DFT-r2SCAN predicts that Sn₆SiO₈ (F4̄3m) (shear strain of +3.38% between the [110] and [001] directions) (remark: doubtful: the cells may differ in a second way, such as a distortion that only some of them made, so their differences needn't come from the stated change) has a long-wavelength refractive index (mean over directions) of 2.222.

DFT-PBEsol gives Lu₅YO₉ (P31m) a long-wavelength refractive index (mean over directions) of 2.147 and a birefringence (extraordinary less ordinary index) of -0.037.

DFT-PBEsol gives CdZn₃S₃Se (R3m) a long-wavelength refractive index (mean over directions) of 2.554.

DFT-r2SCAN predicts that AuAsO₂ (P2₁/m) (+1.6% (001) biaxial strain, out-of-plane dimension fixed) has a long-wavelength refractive index (mean over directions) of 2.436.

DFT-PBEsol predicts that ScIn₂AlN₄ (R3̄m) has a long-wavelength refractive index (mean over directions) of 2.897.

DFT-PBEsol gives CdMgZn₂Te₄ (I4̄) a long-wavelength refractive index (mean over directions) of 2.827.

DFT-PBEsol gives Ca2CuO2I (R-3m) a long-wavelength refractive index (mean over directions) of 2.140 and a birefringence (extraordinary less ordinary index) of -0.081.

DFT-PBEsol gives Zn₄S₂SeTe (I4̄) a long-wavelength refractive index (mean over directions) of 2.695.

DFT-PBEsol predicts that Ca2MgSe3 (P-3m1) has a long-wavelength refractive index (mean over directions) of 2.476 and a birefringence (extraordinary less ordinary index) of 0.007.

N12 gives K₂TaNbO₆ (Imm2) (biaxially strained by -2% in the (010) plane) a long-wavelength refractive index (mean over directions) of 2.402. In the lab, KTa0.5Nb0.5O3 (alloy) shows a refractive index of 2.275 (film, at 488 nm).

DFT-PBEsol gives ordered Ba₀.₅Sr₀.₅Te (P4/mmm) (pressure: 2 GPa) a long-wavelength refractive index (mean over directions) of 2.558.

DFT-PBEsol gives LiMgSeCl (R3m) a long-wavelength refractive index (mean over directions) of 1.881 and a birefringence (extraordinary less ordinary index) of -0.111.

DFT-PBEsol gives Mg₂AgAlTe₄ (I4̄2m) a long-wavelength refractive index (mean over directions) of 2.649.

DFT-PBEsol predicts that Ba2GaVO6 (Fm-3m) has a long-wavelength refractive index (mean over directions) of 2.548 and a birefringence (extraordinary less ordinary index) of 0.000.

DFT-PBEsol gives AgAlSiSe4 (I-4) a long-wavelength refractive index (mean over directions) of 2.754.

DFT-PBEsol predicts that MgB2GeO6 (R-3) has a long-wavelength refractive index (mean over directions) of 1.837 and a birefringence (extraordinary less ordinary index) of -0.147.

PBEsol+U predicts that ordered Zn₀.₅Cd₀.₅Te (Pmn2₁) (remark: doubtful) has a long-wavelength refractive index (mean over directions) of 2.978.

DFT-PBEsol predicts that RbKCdO₂ (I4mm) has a long-wavelength refractive index (mean over directions) of 1.809.

DFT-PBEsol predicts that Na₆S₂Se (I4/mmm) has a long-wavelength refractive index (mean over directions) of 1.923 and a birefringence (extraordinary less ordinary index) of -0.001.

DFT-PBEsol gives Ba₄SbICl₄ (Cm) a long-wavelength refractive index (mean over directions) of 2.090.

DFT-PBEsol predicts that Mg3CdZn4S8 (P3m1) has a long-wavelength refractive index (mean over directions) of 2.312.

DFT-PBEsol predicts that MgV₂O₆ (C2/m) (biaxially strained by -1.6% in the (001) plane) has a long-wavelength refractive index (mean over directions) of 2.036.

DFT-PBEsol predicts that LaSnSbO₆ (P312) has a long-wavelength refractive index (mean over directions) of 2.012 and a birefringence (extraordinary less ordinary index) of -0.088.

DFT-PBEsol gives SrCaNI (P6̄m2) a long-wavelength refractive index (mean over directions) of 2.413 and a birefringence (extraordinary less ordinary index) of 0.003.